First-principles data

| Compound | Method | Remark | Electronic dielectric constant | Static dielectric constant |
|---|---|---|---|---|
| a-Si0.52Y0.37Al0.11O1.76 | r²SCAN+rVV10 | a learned potential made the glass | 2.89 | 9.36 |
| a-Ta0.73Hf0.19Nb0.08O2.405 | r²SCAN+rVV10 | a learned potential made the glass | 4.38 | 19.5 |
| a-Al0.45Y0.3Si0.25O1.625 | r²SCAN+rVV10 | a learned potential made the glass | 2.98 | 9.91 |
| a-Ta0.72Ga0.17Hf0.11O2.275 | r²SCAN+rVV10 | a learned potential made the glass | 4.15 | 16.7 |
| a-Si0.45C0.25N0.3 (2.381 g/cc) | r²SCAN+rVV10 | a learned potential made the glass | 5.04 | 8.71 |
| amorphous Hf46La39Ta15 oxide | r²SCAN+rVV10 | a learned potential made the glass | 4.28 | 22.6 |
| amorphous In72Sn28 oxide | r²SCAN+rVV10 | a learned potential made the glass | 4.46 | 14.6 |
| a-Ag20S56Si24 | r²SCAN+rVV10 | a learned potential made the glass | 5.61 | 9.37 |
| a-Zn0.49In0.39Al0.12O1.255 | r²SCAN+rVV10 | a learned potential made the glass | 4.13 | 13.1 |
| amorphous In61Ge25Zr14 oxide | r²SCAN+rVV10 | a learned potential made the glass | 4.10 | 15.7 |
| a-As14Ge25Sb17Se44 | r²SCAN+rVV10 | a learned potential made the glass | 12.2 | 23.0 |
| amorphous 68.4HfO<sub>2</sub>·31.6Al<sub>2</sub>O<sub>3</sub> | r²SCAN+rVV10 | a learned potential made the glass | 3.76 | 14.4 |